Calculated properties

- wurtzite ZnO [P63mc], Al on Zn's site next to Ga on Zn's site: r²SCAN complex binding energy (Al_Zn⁺¹ + Ga_Zn⁺¹ → (Al_Zn–Ga_Zn)⁺², energy released on pairing) -0.57 eV
- ordered Hf0.5Zr0.5O2 [Pc], La-Y pair (La_Zr–Y_Zr), ordered arrangement of the alloy atoms: PBE0 (remark: the host may rearrange around La_Zr–Y_Zr(+2); the host may rearrange around La_Zr(+2)) complex binding energy (La_Zr⁺² + Y_Zr⁰ → (La_Zr–Y_Zr)⁺², energy released on pairing) 0.82 eV
- α-aluminium oxide [R-3c], C-F pair (C_Al–F_O): PBE0 (remark: C_Al–F_O can rearrange into a lower defect) complex binding energy (C_Al⁺² + F_O⁺¹ → (C_Al–F_O)⁺³, energy released on pairing) 0.19 eV, complex binding energy (C_Al⁺¹ + F_O⁺¹ → (C_Al–F_O)⁺², energy released on pairing) 0.55 eV, complex binding energy (C_Al⁰ + F_O⁺¹ → (C_Al–F_O)⁺¹, energy released on pairing) 0.92 eV, complex binding energy (C_Al⁻¹ + F_O⁺¹ → (C_Al–F_O)⁰, energy released on pairing) 1.23 eV
- diamond cubic elemental silicon, Bi-C pair (Bi_Si–C_i): r²SCAN complex binding energy (Bi_Si⁺¹ + C_i⁰ → (Bi_Si–C_i)⁺¹, energy released on pairing) 0.45 eV
- monoclinic gallia, Be-Ge pair (Be_Ga–Ge_Ga): HSE complex binding energy (Be_Ga⁰ + Ge_Ga⁺¹ → (Be_Ga–Ge_Ga)⁺¹, energy released on pairing) 0.09 eV, complex binding energy (Be_Ga⁻¹ + Ge_Ga⁺¹ → (Be_Ga–Ge_Ga)⁰, energy released on pairing) 0.44 eV
- hexagonal lanthanum(III) oxide, Ge-Si pair (Ge_La–Si_La): HSE (remark: some electrons of Ge_La–Si_La(-4) may be the host's own; Ge_La–Si_La(-4) may not be converged; the host may rearrange around Ge_La–Si_La(-4)) complex binding energy (Ge_La⁻³ + Si_La⁻¹ → (Ge_La–Si_La)⁻⁴, energy released on pairing) -0.50 eV
- bixbyite scandium(III) oxide, N-N pair (N_O–N_O): r²SCAN (remark: the host may rearrange around N_O–N_O(+4)) complex binding energy (N_O⁺² + N_O⁺² → (N_O–N_O)⁺⁴, energy released on pairing) 3.04 eV
- zincblende aluminium arsenide [F-43m], H-H pair (H_i–H_i): HSE complex binding energy (H_i⁻¹ + H_i⁺¹ → (H_i–H_i)⁰, energy released on pairing) 1.98 eV